DFT results

Rb2AgAuBr6 [C2/m] was studied in r2SCAN+rVV10, where its calculated VBM–CBM gap equals 0.0 eV.

Sr2TlN [P63/mmc] was studied in r2SCAN+rVV10, where its V/N equals 27 Å3/atom.